Computed values

Tutton salt Cs2Fe(SO4)2·6H2O was studied in r²SCAN+U, where its calculated energy band gap equals 3.66 eV.